* InBi (P4/nmm), +2.4% (110) biaxial strain, out-of-plane dimension fixed: LDA (remark: doubtful) E(ε) − E(0) 9.489 meV atom⁻¹
* C7H8P4Te (P21): HSE06+D3(BJ) theoretical minimum direct band gap 1.095 eV, directionally averaged hole effective mass (harmonic mean) 0.688 m_0
* Sb6S2Te7 (C2/m): r2SCAN+D3(BJ) a-axis lattice constant 20.64 Å, lattice constant b 4.198 Å, c lattice constant 13.95 Å, ρ 6.021 g/cc, mean nearest-neighbour distance 2.869 Å, lattice parameter β (conventional cell) 129.6 °
* GdH3 (P63/mmc): mBEEF near-Fermi-level density of states (DOS, window half-width ≈ 0.2 eV) 0.018 states/eV per atom, maximum local spin moment 6.847 μB
* Mg2Hg3Te5 (I-4m2), +1.6% biaxial strain in the (001) plane, other dimensions held: HSE06 theoretical band-gap energy 0.96 eV
* Zr3Pd2Si4 (C2/m): PET-OMat-S (machine-learned potential) E_f -0.84 eV per atom
* WAu4 (I4/m), +1% uniaxial strain along [100]: r2SCAN average volume per atom 17.1 A^3/atom
* SrPb2Se3 (Immm): PET-OMAD-S (machine-learned potential) average volume per atom 29.0 A^3/atom
* C10H10O4Te2 (P-1): HSE06+D3 average electron effective mass 1.20 m_0
* LaNiAl (C2/m): r2SCAN+rVV10 near-Fermi-level density of states (DOS, window half-width ≈ 0.2 eV) 0.446 states/eV per atom
* C24H12B2N4S4 (P-1): HSE06+D3(BJ) theoretical band-gap energy 1.31 eV
* Sr2Pt4AgSb3 (P-4m2), -1.5% uniaxial strain along [001]: PBEsol E(ε) − E(0) 0.781 meV atom⁻¹, uniaxial normal stress (compression negative) -0.861 GPa
* MgMn2SiO6 (R3): MACE-MPA-0 (machine-learned potential) (remark: not the ground state) average volume per atom 10.0 A^3/atom
* Hf4NbCN4 (R3m): BEEF-vdW near-Fermi-level density of states (DOS, window half-width ≈ 0.2 eV) 0.316 states/eV per atom
* WIrO4 (Cmmm), +1% equibiaxial strain in (100): LDA average volume per atom 10.8 A^3/atom
* RaMnSO6 (P312), at 6 GPa: PBEsol magnetic moment per atom 0.33 μ_B/atom
* HfMn2Ga5 (I4/mmm), spin-polarized, FM: BEEF-vdW magnetic moment per atom 0.64 μ_B/atom
* MgB2GeO6 (R-3), at 8 GPa: HSE06+BSE EB of the lowest-lying direct exciton 0.863 eV, optical gap (lowest bright exciton) 6.324 eV, strong-absorption onset (α = 10 μm⁻¹) 6.203 eV, reflectance (589 nm) 8.570 %, real part of the complex refractive index at 589 nm 1.828
* Gd2AgZn (P4/mmm), +1% equibiaxial strain in (001): r2SCAN magnetic moment per atom 3.75 μ_B/atom
* SeO2 (Pmc21), -0.75% equibiaxial strain in (100): r2SCAN+D4 median energy of optical excitations 7.502 eV
* Ir3CuZn4 (Fmmm): LDA near-Fermi-level density of states (DOS, window half-width ≈ 0.4 eV) 0.422 states/eV per atom
* Zr4SiN5 (R-3m): LDA theoretical band-gap energy 0.00 eV
* Ga4AlBAs6 (P3m1): r2SCAN0 average volume per atom 20.9 A^3/atom
* C6H10BrNPbS2 (P-1): rVV10 average volume per atom 11.9 A^3/atom